Pt₃Pd₂Ga [C2/m, monoclinic] | DFT (r2SCAN) | density of states within about 0.4 eV of the Fermi energy: 0.886 states/eV per atom
Fe₅RhPt₂ [I4/mmm, tetragonal] | DFT (r2SCAN) | density of states within about 0.4 eV of the Fermi energy: 0.806 states/eV per atom | electron spin polarization in an energy window around E_F: -56.10 % | largest local magnetic moment (spin contribution): 3.047 μB
tetragonal spinel ZnV₂O₄, Bi_V, on 1 of 8 sublattice sites | LDA+U | density of states within about 0.4 eV of the Fermi energy: 0.059 states/eV per atom | electron spin polarization in an energy window around E_F: -0.41 % | net magnetic moment of the simulation cell (spin only): 2.005 μB | largest local magnetic moment (spin contribution): 1.796 μB
CrCo5As [P4/mmm], neutral Co-on-Cr antisite, 28-atom cell | DFT (r2SCAN) (remark: doubtful) | density of states within about 0.4 eV of the Fermi energy: 0.906 states/eV per atom | electron spin polarization in an energy window around E_F: -69.85 % | net magnetic moment of the simulation cell (spin only): 15.39 μB | largest local magnetic moment (spin contribution): 2.487 μB
La6ZrO12 [R-3] | vdW-DF2 | density of states within about 0.4 eV of the Fermi energy: 1.083 states/eV per atom
Ti₇PtC₅ [R3̄m, rhombohedral], middle one of the dopant pairs | DFT (r2SCAN) | density of states within about 0.4 eV of the Fermi energy: 0.495 states/eV per atom | pair association energy (negative favors association): -0.533 eV
La₃Pt₂NiIn₃ [P31m, trigonal], V_Pt[0], periodic cell with 27 atoms | r2SCAN+rVV10 | density of states within about 0.4 eV of the Fermi energy: 0.675 states/eV per atom
MnP-type platinum monosilicide, Ag_Pt, on 1 of 16 sublattice sites | hybrid DFT (HSE06) | density of states within about 0.4 eV of the Fermi energy: 0.211 states/eV per atom
Ti₃IrRhIn₃ [P6̄, hexagonal], Rh_In[0], periodic cell with 24 atoms | DFT-PBEsol | density of states within about 0.4 eV of the Fermi energy: 0.684 states/eV per atom
Pd₂CuAl [Pmmm, orthorhombic] | mBEEF | density of states within about 0.4 eV of the Fermi energy: 0.276 states/eV per atom
Y5Ga3 [C2/m], neutral Y vacancy (site 3 of 4), 32-atom cell | DFT (r2SCAN) | density of states within about 0.4 eV of the Fermi energy: 0.858 states/eV per atom
Sc₂W₂C₃ [P1̄, triclinic] | r2SCAN+SOC | density of states within about 0.4 eV of the Fermi energy: 0.327 states/eV per atom
scandium monoantimonide (ScSb) [P6₃/mmc, hexagonal], Sbᵢ[0], periodic cell with 32 atoms | DFT (r2SCAN) | density of states within about 0.4 eV of the Fermi energy: 0.275 states/eV per atom
SrNiSn₃ [I4mm, tetragonal], Ca_Sr, on 1 of 5 sublattice sites | hybrid DFT (HSE06) | density of states within about 0.4 eV of the Fermi energy: 0.283 states/eV per atom
Pt2Pd7 [P-62m], neutral Pt vacancy, 27-atom cell | r2SCAN+SOC | density of states within about 0.4 eV of the Fermi energy: 1.519 states/eV per atom
ordered LaTe₀.₅Se₀.₂₅S₀.₂₅ [P2/m, monoclinic], I_Se, on 1 of 4 sublattice sites | optB88-vdW (remark: doubtful: the average over energy may be far from the value at the Fermi level itself, and can even change the other way) | density of states within about 0.4 eV of the Fermi energy: 0.491 states/eV per atom
Nb₄ZnSnC₂ [P6̄m2, hexagonal], Zn_Sn[0], periodic cell with 32 atoms | optPBE-vdW | density of states within about 0.4 eV of the Fermi energy: 0.467 states/eV per atom
Cs3Bi2 [C2/c] | rMS-RPBEl | density of states within about 0.4 eV of the Fermi energy: 0.903 states/eV per atom
La₂MnRh₄Ge₃ [P4̄m2, tetragonal], V_La[0], periodic cell with 30 atoms | DFT-PBEsol (remark: not the ground state) | density of states within about 0.4 eV of the Fermi energy: 0.619 states/eV per atom | electron spin polarization in an energy window around E_F: -8.04 % | net magnetic moment of the simulation cell (spin only): 11.11 μB | largest local magnetic moment (spin contribution): 3.521 μB
CaIrSn [P31m, trigonal], In_Sn, on 1 of 9 sublattice sites | hybrid DFT (HSE06) | density of states within about 0.4 eV of the Fermi energy: 0.365 states/eV per atom
Ti4Co3IrGe4 [Pm] | DFT (r2SCAN) | density of states within about 0.4 eV of the Fermi energy: 0.705 states/eV per atom | energy of mixing ΔE_mix (reference states: TiIrGe and TiCoGe, both in space group Pnma): 6.345 meV atom⁻¹
Ca2Rh3Zn [R-3m], neutral Ca-on-Zn antisite, 24-atom cell | HSE12s | density of states within about 0.4 eV of the Fermi energy: 0.398 states/eV per atom
Sr₂Au₆Zn₃ [R3̄c, rhombohedral], V_Sr[0], periodic cell with 44 atoms | DFT-PBEsol | density of states within about 0.4 eV of the Fermi energy: 0.348 states/eV per atom
In₁₀Sn₄Bi [I4/m, tetragonal], Biᵢ[0], periodic cell with 30 atoms | DFT-PBEsol | density of states within about 0.4 eV of the Fermi energy: 0.493 states/eV per atom